{"formula": "Fe-Co-Ga compound FeCo5Ga6", "sg": "C2/m", "xc": "r²SCAN", "length of lattice vector a [Å]": 6.970, "length of lattice vector b [Å]": 12.06, "c lattice constant [Å]": 4.020}
{"formula": "calcium vanadium nitride Ca2VN3", "sg": "Cmc21", "case": "arsenic replacing nitrogen (4-fold site), substituted fraction x = 1/18", "xc": "HSE", "length of lattice vector a [Å]": 10.73, "length of lattice vector b [Å]": 6.382, "c lattice constant [Å]": 5.431, "doped-site bond distance d_avg, averaged over the 2 nearest neighbours [Å]": 2.395, "volumetric strain based on volume per atom [%]": 3.446}
{"formula": "Mg-Y-Cu compound MgYCu2", "sg": "Fm-3m", "case": "palladium replacing copper, 3.12% Pd doping", "xc": "r²SCAN", "length of lattice vector a [Å]": 6.622, "doped-site bond distance d_avg, averaged over the 8 nearest neighbours [Å]": 2.880, "volumetric strain based on volume per atom [%]": 0.205}
{"formula": "lead palladium chloride Pb2PdCl6", "sg": "P21/c", "case": "bromine replacing chlorine (site 3 of 3), 4.17% Br doping", "xc": "HSE", "length of lattice vector a [Å]": 9.532, "length of lattice vector b [Å]": 6.654, "c lattice constant [Å]": 7.930, "doped-site bond distance d_avg, averaged over the 3 nearest neighbours [Å]": 2.987, "volumetric strain based on volume per atom [%]": 0.701}